{"formula": "4H-silicon carbide", "sg": "P63mc", "case": "oxygen at the carbon position (OC), 4H, hex. C site, net charge +1, 1 unpaired spin, 1E+20 defects/cc, excl. free-carrier scattering, orientation avg.", "xc": "HSE06 (partly with r2SCAN force constants) + T-matrix and Boltzmann transport", "remark": "the same calculation in r2SCAN missed its lab check on dopants that give free carriers; the defect's scattering is probably a little low; leaves out scattering by the defect's spin or reorientation; from a small supercell, whose images affect the defect strongly", "κL at 200 K [W m⁻¹ K⁻¹]": 369, "κL at 400 K [W m⁻¹ K⁻¹]": 158, "κL at 600 K [W m⁻¹ K⁻¹]": 107}